Calculated properties

Compound, Space group, Method, Result
monoclinic Cu2HfSe5Sr2, C2/m, HSE06, calculated bandgap energy 0.81 eV
monoclinic BaO8P2Ti, C2/m, r²SCAN, ρ 3.74 g/cm3; E_compound − E_competing phases -33 meV/atom; cohesive energy 5.99 eV/atom